First-principles data

At the MACE-MPA-0 (machine-learned potential) level, a neutral B vacancy in Ba2SrB2O6 (C2/m) (33-atom cell, from the pure elements) shows a defect formation enthalpy ΔHf of 10.07 eV.